Calculated properties

Calculations on K2TlAs5S9 (#1) with r2SCAN+rVV10 yield a net moment of 0.00 μB per atom.